Task: estimate the r2SCAN result for Pt<sub>2</sub>AgB<sub>2</sub> (#139).
Answer: maximum ρλ over the transport axes 26.1 ×10⁻¹⁶ Ω m²